Calculated properties

| Formula | Space group | Theory | Result |
|---|---|---|---|
| ZrBr4 | C2/c | r²SCAN+rVV10 shifted to the HSE06 gap | long-wavelength index of refraction 2.07; ε∞ 4.28; refractive index at 589 nm 2.16; static electronic birefringence 0.103; double refraction for 589 nm light 0.127; Abbe coefficient 15 |
| Ba₂CuGe₂Si | Fmmm | r2SCAN | reflection dip wavelength λ_dip 450 nm; reflectance at the dip minimum 39 % |